When Nb4C2SeSTe2 (Cm, #8) ((100)-plane biaxial strain: +1%) is calculated with optPBE-vdW (remark: doubtful), the density of states within about 0.2 eV of the Fermi level is 0.189 states/eV per atom.